DFT results

An O atom (in C4H10O3P; bonded to P, and to Hf of the surface) of reacted BuPO3H2 (split into C4H10O3P (on Hf) and H (on O)) on amorphous HfO<sub>2</sub> surface with OH at an areal density of 6.7 nm⁻² (surface coverage 0.42 nm⁻²) was studied in r2SCAN on r2SCAN+rVV10 geometries (remark: one small patch, and a learned potential made the glass; other products may be lower), where its Bader atomic charge q(O) in the electronic ground state equals -1.48 e, its Q<sub>Bader</sub> of O (final state, incl. core-hole charge) equals -0.84 e and its ΔN<sub>Bader</sub> of the adsorbate (core-hole state minus ground state, overestimates charge transfer) equals 0.21.